Simulation summary

- Nb2PdSi2 (No. 71), -1.5% uniaxial strain along [100]: HSE06 N(E) within ~0.2 eV of EF 0.238 states/eV per atom, strain energy 2.796 meV/atom, σ (uniaxial, tension positive) -3.798 GPa
- Hg2Mg3S4Se (No. 160): HSE06 calculated E_gap 1.1 eV
- LiNbPtHg (No. 216): LC-ωPBE calculated minimum direct band gap 5.509 eV
- YTaC2 (No. 166): TM N(E) within ~0.2 eV of EF 0.168 states/eV per atom, Fermi-surface average of vF 5.359 10⁵ m/s
- ZrPtZnIn (No. 44): PBEsol N(E) within ~0.4 eV of EF 0.366 states/eV per atom
- ZrAgIn (F-43m): HSEsol volume 22 Å3/atom
- NiCo4 (I4/m): PBEsol+DMFT max. long-lived d moment (PM state) 0.876 Bohr magnetons, highest instantaneous on-site magnetic moment of the d electrons 1.646 Bohr magnetons, quasiparticle mass enhancement 2.449
- Ge4C (No. 12): PET-OMat-S (machine-learned potential) Hill-averaged shear modulus GH 54.75 GPa, Young's modulus (Voigt–Reuss–Hill average) 134.1 GPa, VRH Poisson's ratio 0.224, HV (empirical estimate) 8.268 GPa, isotropic aggregate VP 5.330 km/s, polycrystalline shear wave velocity 3.178 km/s